When Li3Ag in Pm-3m is calculated with PET-MAD-S 1.6 (machine-learned potential), the volume per atom is 16.9 Å^3/atom.

When a two-dimensional structure of Bi3SbSeTe5 in Cm (3-layer slab) is calculated with PBE+D3(BJ), the cleavage energy is 0.43 J/m2.

We ran PET-MAD-S 1.6 (machine-learned potential) on TaW3S8 in Cm (remark: doubtful: it includes the strain energy of another functional's geometry) and found that its E_f is -1.01 eV/atom.

We ran DFT-r2SCAN on molybdenum-site antimony (SbMo) (next to 3 Se and 3 Te) in ordered MoSe1.5Te0.5 in P3m1 (1/8 substitution) and found that its theoretical HOMO-LUMO energy gap ΔEHL is 0.000 eV.

We ran DFT-PBEsol on a (11-20) slab of yttrium aluminum oxide YAlO3 (roughly 8 angstroms thick, using the ordered phase's crystallographic axes) and found that its lattice parameter a is 5.181 angstrom, its lattice parameter b is 7.381 angstrom, its ⟨dNN⟩ is 1.929 angstrom and its separation of the outermost nuclei along the surface normal is 7.138 angstrom.

We ran HSEsol on C in R-3m and found that its theoretical band gap Eg is 0.00 eV. Experimentally, C (phase not stated) has a band gap of 5.2 eV.

We ran DFT-PBEsol on the rhodium oxide RhO2 in P42/mnm and found that its lattice parameter a is 4.476 angstrom, its lattice parameter c is 3.086 angstrom, its mass per unit volume is 7.246 g/cc, its ⟨dNN⟩ is 1.944 angstrom and its shortest interatomic distance is 1.944 angstrom. Experimentally, it has a = 4.489, c = 3.09 Å (rutile) and a density of 7.2 g/cm³.

When germanium-site iron (FeGe) in rutile GeO2 in P42/mnm (with 12.5% iron) is calculated with DFT-PBEsol, the lattice parameter a is 4.406 angstrom, the lattice parameter c is 2.887 angstrom, the average of the 6 shortest interatomic distances from the doping site is 1.870 angstrom and the relative change in volume per atom is -0.892 %.

We ran rev-vdW-DF2 on a neutral molybdenum-site vacancy (VMo) in 2H-MoS2 (calculated in a cell of 24 atoms) (remark: doubtful: the moment doesn't fit the electron count, so bands are partly filled on this k-mesh) and found that its theoretical HOMO-LUMO energy gap ΔEHL is 0.000 eV.

We ran PBE+D3(BJ) on an In2BPSb2(11-20) slab in P3m1 (thickness t = 6.3 Å) and found that its work function is 4.10 eV.

We ran DFT-r2SCAN on the (100) surface of Y-Ta-Ga compound YTaGa6 in I4mm (thickness t = 4.0 Å) (remark: doubtful: the cells may differ in a second way, such as a distortion that only some of them made, so their differences needn't come from the stated change) and found that its work function is 3.85 eV.

When the cesium calcium mercury fluoride Cs2CaHgF6 in Fm-3m is calculated with SevenNet-l3i5 (machine-learned potential), the E_f is -2.76 eV/atom.

When a two-dimensional structure of WSSe in P-3m1 (2-layer slab) is calculated with DFT (LDA), the ionisation energy is 4.52 eV.

When WAu3 in Fm-3m is calculated with DFT-PBE, the volume per atom is 17.3 Å^3/atom.

We ran DFT-PBEsol on ordered CdTe0.5Se0.5 in Pmc21 and found that its mass per unit volume is 5.736 g/cc, its ⟨dNN⟩ is 2.686 angstrom, its average nearest-neighbor distance around Te (CN = 4) is 2.805 angstrom and its average nearest-neighbor distance around Se (CN = 4) is 2.653 angstrom.

We ran DFT-HSE06 on an ordered Mg0.5Zn0.5Se(11-20) slab in R3m (thickness t = 10.2 Å) and found that its theoretical lowest direct band-gap energy E_dir is 3.217 eV.

We ran WC on a neutral potassium-site vacancy (VK) in potassium lutetium sulfide KLuS2 in R-3m (28 atoms per supercell, pure elements as reference) (remark: doubtful: it includes the strain energy of another functional's geometry) and found that its defect formation energy is 3.41 eV.

We ran DFT-PBEsol on the yttrium scandium indium nitride YScInN3 in P2/m and found that its lattice parameter a is 5.758 angstrom, its lattice parameter b is 3.327 angstrom, its lattice parameter c is 7.963 angstrom, its mass per unit volume is 6.329 g/cc, its ⟨dNN⟩ is 2.307 angstrom and its cell angle beta (conventional cell) is 90.04 deg.

When a neutral aluminum-site vacancy (VAl) in ordered Ga0.75Al0.25N in P-43m (32 atoms per supercell, pure elements as reference) is calculated with PBE+D3(BJ) (remark: doubtful: it includes the strain energy of another functional's geometry), the defect formation energy is 9.10 eV.

We ran DFT-r2SCAN on a neutral nitrogen-site vacancy (VN) (site 1 of 8) in ordered Si0.5Ge2.5N4 in Pm (calculated in a cell of 28 atoms) and found that its average outward displacement of the defect's nearest neighbors is -0.089 angstrom and its maximum displacement of a host atom from its unrelaxed position is 0.349 angstrom.

We ran DFT-PBEsol on Sb substituting for Ta in a sheet of TaS2 (1 in 12) and found that its work function is 5.30 eV.

We ran DFT-r2SCAN on ScInGa2Al4P8 in Pm and found that its mass per unit volume is 3.134 g/cc, its ⟨dNN⟩ is 2.384 angstrom, its lattice parameter a is 6.437 angstrom, its lattice parameter b is 3.921 angstrom, its lattice parameter c is 13.75 angstrom and its cell angle beta (conventional cell) is 90.16 deg.

When molybdenum-site vanadium in ordered Mo0.5W0.5S2 in P-6m2 (1/4 substitution) is calculated with DFT-PBE (remark: doubtful: it includes the strain energy of another functional's geometry), the substitution energy E_sub is -0.04 eV.

We ran MEAM (force field) on a L10 PdNi(110) slab (thickness t = 7.5 Å) and found that its E_surf is 1.72 J/m2.